Computed values

V2HfCN2 (P3m1) by PET-OMAD-S (machine-learned potential) → frequency of the lowest Γ-point optical mode (negative values denote imaginary frequencies) 129.7 cm⁻¹